| Compound | Symmetry | Method | Formation enthalpy [eV atom⁻¹] |
|---|---|---|---|
| TlPaBr6 | R-3 | r2SCAN+rVV10 | -1.44 |
| Cs₄LiNp₃O₁₂ | #139 | r2SCAN+U | -2.58 |